the wurtzite mercury(II) selenide (11-20) surface (t_film = 6.6 Å) was studied in PBE, where its E_vac − E_CBM equals 4.58 eV. The (10-10) surface of MgZn5O6 (P31m) (4.9 Å film) was studied in PBEsol, where its E_vac − E_CBM equals 4.27 eV. The (11-20) surface of SrAlGeH (P3m1) (4.2 Å film) was studied in PBE, where its E_vac − E_CBM equals 3.21 eV. Within HSE06@PBE, the (110) surface of fluorite SrF2 (Fm-3m) (6.0 Å film) is found to have an E_vac − E_CBM of 0.79 eV. the B3 aluminum monophosphide (110) surface (t_film = 15.5 Å) was studied in PBE, where its E_vac − E_CBM equals 4.46 eV. The (010) surface of Al5InP6 (Cm) (17.6 Å film) was studied in HSE06, where its E_vac − E_CBM equals 4.29 eV. the TlRbO (100) surface (P4/nmm) (t_film = 12.7 Å) was studied in PBE, where its E_vac − E_CBM equals 2.91 eV. Within PBE, the (11-20) surface of LaAlH6 (R-3m) (12.9 Å film) is found to have an E_vac − E_CBM of 3.08 eV.